First-principles data

compound & case & functional & remark & reactive chemisorption energy, gas-phase reference (negative = exothermic) [eV] \\
\hline
benzotriazole adsorbed on bare monoclinic HfO2(-111) & coverage 0.76 per nm², reacted: split into C6H4N3 (on Hf) and H (on O), 1 N-H bond opened & HSE06-D3//r2SCAN+rVV10 & other products may be lower & -2.65 \\